DFT results

Li2ZnSiSe4 in #82
functional: r2SCAN with spin–orbit coupling
valence split off energy: 0.37 eV
valence spin splitting: 0.00 meV
valence spin splitting coefficient α: 0.09 eV Å
conduction spin splitting: 0.00 meV

TiRuTe in #216
functional: r2SCAN with spin–orbit coupling
valence split off energy: 0.15 eV
valence spin splitting: 0.00 meV
conduction spin splitting: 0.00 meV

LiAgIn2Se4 in #82
functional: r2SCAN with spin–orbit coupling
valence split off energy: 0.24 eV
valence spin splitting: 0.00 meV
valence spin splitting coefficient α: 0.07 eV Å
conduction spin splitting: 0.00 meV

RbZn4AsP2 in #123
functional: r2SCAN with spin–orbit coupling
valence split off energy: 0.14 eV
valence spin splitting: 0.00 meV
valence spin splitting coefficient α: 0.00 eV Å
conduction spin splitting: 0.00 meV
conduction spin splitting coefficient α: 0.00 eV Å